Computed values

Crystal  Case  Functional  Remark  Result
Mg single atom on suspended monolayer h-BN with a single V_N defect  at the transition state for passing through  r²SCAN+rVV10  -  height above the sheet's mid-plane -0.16 Å; Bader charge of Mg 1.64 e; Hirshfeld moment of Mg 0.11 μB; net spin moment 1 μB; shortest Mg-N distance 1.88 Å; shortest Mg-B distance 2.19 Å
one In atom on free-standing monolayer GaS with one S vacancy in the upper face  where it lands from above  r²SCAN+rVV10  this method missed its lab check  height above the sheet's mid-plane 3.78 Å
one K adatom on free-standing monolayer h-BN with a Stone-Wales defect  where it lands from above  r²SCAN+rVV10  this method missed its lab check; the atom heals the defect  height above the sheet's mid-plane 3.25 Å
single Pb atom on free-standing monolayer 1H-WSe2 with a single W vacancy  at its deepest site  r²SCAN+rVV10  -  height above the sheet's mid-plane 0.00 Å; Bader charge of Pb 0.93 e; Hirshfeld moment of Pb 0.02 μB; net spin moment 2 μB; shortest Pb-Se distance 2.76 Å